Calculations on InGaAlAs3 [P3m1] with GGA-PBEsol yield a lowest optical phonon at the zone centre (negative if imaginary) of 42.86 cm⁻¹. Calculations on MgGeN2 [R-3m] (+1.6% uniaxial strain along [0001]) with GGA-PBE yield a lowest optical phonon at the zone centre (negative if imaginary) of 194.6 cm⁻¹, a mean electronic relative permittivity of 6.453, a long-wavelength refractive index (mean over directions) of 2.540 and a birefringence (extraordinary less ordinary index) of -0.200. Calculations on Ti2CdSi [I4/mmm] with r²SCAN yield a volume of 16 Å³ per atom. Calculations on ZnSn3 [P6_3/mmc] with PET-OMAD-S (machine-learned potential) yield a formation energy of 0.1 eV per atom. Calculations on CoAl4 [C2/m] (under an applied pressure of 10 GPa) with EAM (force field) yield a volume of 14 Å³ per atom. With rev-vdW-DF2, we obtain for SnReS4 [P3m1] a lattice constant a of 3.526 Å, a lattice constant c of 11.45 Å, a density of 5.836 g/cm³, a mean distance to the nearest neighbour of 2.491 Å, a shortest distance from Re to its first shell of neighbours of 2.430 Å and a longest distance from Re to its first shell of neighbours of 2.433 Å. With MACE-MPA-0 (machine-learned potential), we obtain for Ni3Cu3Sb2 [P-4m2] a bulk modulus of 131 GPa. With GGA-PBEsol, we obtain for YIn4N5 [R-3m] a calculated band gap of 0.5 eV. Calculations on yttrium zirconate pyrochlore ((001)-plane biaxial strain: -1.6%) with r²SCAN yield an electron effective mass of 0.76 electron masses. Calculations on Co2AgAl3 [Cm] with SCAN yield a density of states within about 0.2 eV of the Fermi level of 0.463 states/eV per atom. Calculations on SnSiGe2O8 [P2/m] (+3.38% shear, axes [001] and [010]) with PBEsol+D3(BJ) (remark: doubtful: the differences between the cells may be largely numerical noise or rounding) yield an electron effective mass of 0.24 electron masses. With r²SCAN, we obtain for HfTiNb2N4 [P2/m] a lattice constant a of 5.353 Å, a lattice constant b of 3.104 Å, a lattice constant c of 5.434 Å, a density of 9.123 g/cm³, a mean distance to the nearest neighbour of 2.172 Å and a β of the conventional cell of 109.3 °. With GGA-PBE, we obtain for SiSn [Imm2] a formation energy of 0.2 eV per atom. With GGA-PBEsol, we obtain for CuIn [R-3m] (at 5 GPa) a calculated band gap of 0.0 eV. With GGA-PBE, we obtain for LiHgP [F-43m] ((111)-plane biaxial strain: +1%) a lowest optical phonon at the zone centre (negative if imaginary) of 131.6 cm⁻¹. Calculations on NbVO4 [I4_1md] (uniaxially strained by -1.5% along [001]) with GGA-PBE yield a density of states within about 0.4 eV of the Fermi level of 0.385 states/eV per atom, a spin polarisation near the Fermi level of 73.73 % and a largest spin moment on one atom of 1.600 μB. Calculations on Ba2ZrTiO6 [P4/mmm] (+2% biaxial strain in the (100) plane) with GGA-PBE yield a calculated smallest direct gap of 2.106 eV. With GGA-PBEsol, we obtain for β-elemental tin [I4_1/amd] ((110)-plane biaxial strain: -0.5%) a strain normal to the (110) plane of 0.385 %. Calculations on 3C-carborundum with rev-vdW-DF2 yield a shear modulus (Hill average) of 188.0 GPa, a Young's modulus (Hill average) of 436.5 GPa, an energy relative to the P-6m2 structure of -530.9 meV/atom, a Poisson's ratio (Hill average) of 0.161 and a Vickers hardness (empirical estimate) of 28.38 GPa. In the lab, SiC (F-43m) shows a shear modulus of 168 GPa (β, ZnS type), a Young's modulus of 490 GPa (β, polycrystal, CVD material), a Poisson's ratio of 0.16 (β, cubic, polycrystal, chemical vapor deposited) and a Vickers hardness of 26 GPa (β). Calculations on Ga2AlN3 [P3m1] (P3m1 order with 17% unlike pairs) with PET-OMAD-S+D3(BJ) (machine-learned potential) yield an energy relative to the P3m1 order with 33% unlike pairs of -0.090 meV/atom. Calculations on SrZn2PAs [P3m1] with MACE-MPA-0 (machine-learned potential) yield a shear modulus (Hill average) of 31.80 GPa, a Young's modulus (Hill average) of 81.57 GPa, an elastic constant C11 of 110.4 GPa, an elastic constant C12 of 34.97 GPa, an elastic constant C13 of 38.82 GPa and an elastic constant C33 of 116.7 GPa. With PBE+D2, we obtain for MoCl [R-3m] a calculated band gap of 0.0 eV. With RPBE, we obtain for CoPtSi2 [P4/mmm] a density of states within about 0.2 eV of the Fermi level of 0.629 states/eV per atom and a mean Fermi velocity of 4.874 10⁵ m/s. Calculations on Sr3ScNiO6 [R-3c] with r²SCAN yield a magnetic moment of 0.1 μB per atom. With rev-vdW-DF2, we obtain for WMoTe4 [P-3m1] a lattice constant a of 3.549 Å, a lattice constant c of 28.21 Å, a density of 8.528 g/cm³ and a mean distance to the nearest neighbour of 2.741 Å. With PET-OMat-S (machine-learned potential), we obtain for Mn6SiSnC2 [P4/mmm] (+2.4% biaxial strain in the (001) plane, other dimensions held) an energy relative to the unstrained cell of 12.56 meV/atom and a mean in-plane stress, positive in tension of 6.317 GPa. With GGA-PBE, we obtain for copper(I) gallium oxide [P3m1] (under an applied pressure of 2 GPa) a lattice constant a of 3.209 Å, a lattice constant c of 5.482 Å, a density of 5.612 g/cm³, a mean distance to the nearest neighbour of 1.914 Å, a shortest distance from O to its first shell of neighbours of 1.833 Å and a longest distance from O to its first shell of neighbours of 2.020 Å. Experiment gives CuGaO2 (R-3m) at ambient pressure a density of 6.034 g/cm³ (X-ray). Calculations on Fe3MnPtNi [P3m1] with MACE-MPA-0 (machine-learned potential) (remark: without LO-TO splitting) yield a highest zone-center phonon of 251 cm⁻¹. With GGA-PBEsol, we obtain for Pb2SnS2Te [Immm] a volume of 27 Å³ per atom. Calculations on Sc3AlN4 [C2/m] (-0.8% biaxial strain in the (001) plane) with r²SCAN yield a volume of 11 Å³ per atom. Calculations on TiCuBi [P6_3/mmc] with GGA-PBE yield a calculated band gap of 0.0 eV. With MACE-MPA-0 (machine-learned potential), we obtain for AgAs2 [Pa-3] a formation energy of 0.2 eV per atom.